{"formula": "Ti5V2C2N5", "sg": "R3m", "case": "+1.5% biaxial strain in the (0001) plane", "xc": "DFT (PBE)", "strain normal to the (0001) plane [%]": -0.982}